Calculated properties

r²SCAN+rVV10 predicts that a (102) slab of tetragonal ZnGa2GeAs4 [I-42m] has an ionization energy of 5.11 eV. r2SCAN predicts that a (102) slab of tetragonal KLiCe2O5 [I4/mcm] has an ionization energy of 4.70 eV. r2SCAN gives a (100) slab of tetragonal HfSiO4 [I41/amd] an ionization energy of 7.79 eV. r2SCAN gives the (110) surface of Be2SiO4 [I-42d] an ionization energy of 8.90 eV. r2SCAN predicts that a (210) slab of cubic Ac2GaAlO6 [Fm-3m] has an ionization energy of 5.26 eV. r2SCAN gives a (01-12) slab of trigonal NaTi2N3 [P-3m1] an ionization energy of 4.26 eV. r²SCAN+rVV10 predicts that a (102) slab of tetragonal Li2MgSe2 [P42/nmc] has an ionization energy of 4.58 eV. r²SCAN+rVV10 gives a (010) slab of orthorhombic Cu2GaAlTe4 [Pmn21] an ionization energy of 4.68 eV. r2SCAN predicts that the (110) surface of TlGaO2 [Ima2] has an ionization energy of 5.30 eV. r2SCAN gives the (01-1) surface of KNaCuSi4O10 [P-1] an ionization energy of 5.72 eV. r²SCAN+rVV10 predicts that a (100) slab of orthorhombic SiTeS [I212121] has an ionization energy of 5.42 eV. r²SCAN+rVV10 predicts that a (001) slab of tetragonal In2S3 has an ionization energy of 6.15 eV.